Computed values

r2SCAN molecular dynamics predicts that the recoil ejection of HfBr from the surface of initially bare monoclinic HfO2(-111), then modified (O replaced by 2 Br: 3.1 per nm²) (kick along the outward normal to the group HfBr as a whole with ligands that it shared with its neighbours, which has 4 Hf-O, 1 Hf-Br and 1 Br-Hf bonds to the surface and whose Hf lies 2.50 Å below the highest atom, 1.31 nm² cell at 0 K, one trajectory after a recoil of 27.44 eV, the departing fragment being the kicked atoms with any ligands that hung on them, less any that have broken away) has a kinetic energy of the departing fragment along the normal (at 13.03 fs) of 25.19 eV, a kinetic energy of the departing fragment along the normal (at 23.35 fs) of 22.37 eV, a kinetic energy of the departing fragment along the normal (at 36.22 fs) of 19.23 eV, a kinetic energy of the departing fragment along the normal (at 49.63 fs) of 16.31 eV, a kinetic energy of the departing fragment along the normal (at 65.52 fs) of 12.99 eV and a kinetic energy of the departing fragment along the normal (at 81.68 fs) of 10.48 eV.